AMSET without the carriers' screening of phonons (r²SCAN's bands fitted to HSE06's, with spin-orbit coupling) run on wurtzite-stannite Cu2ZnGeS4 finished: p-type carrier mobility at 300 K computed with AMSET = 68 cm²/Vs, p-type Seebeck coefficient S (10¹⁹ cm⁻³, 300 K, AMSET) = 283 uV/K, μh (AMSET, 300 K, second-best axis) = 32 cm²/Vs, Fröhlich scattering rate for holes in the pristine material at 300 K = 31.0 per ps, relative contribution of polar optical phonons to hole scattering in the pure crystal at 300 K = 95 %, hole conductivity σp from AMSET (10¹⁹ holes/cm³, 300 K) = 47 S/cm
AMSET without the carriers' screening of phonons (r²SCAN's bands fitted to HSE06's, with spin-orbit coupling) run on Ga4SnSb2Se (space group I-42m) finished: p-type carrier mobility at 300 K computed with AMSET = 349 cm²/Vs, AMSET-calculated p-type power factor maximized over carrier concentration at 300 K = 17.4 μW/(cm K²), p-type Seebeck coefficient S (10¹⁹ cm⁻³, 300 K, AMSET) = 228 uV/K, peak p-type ZT at 300 K with an assumed lattice thermal conductivity = 0.35, μh (AMSET, 300 K, second-best axis) = 308 cm²/Vs, Fröhlich scattering rate for holes in the pristine material at 300 K = 12.6 per ps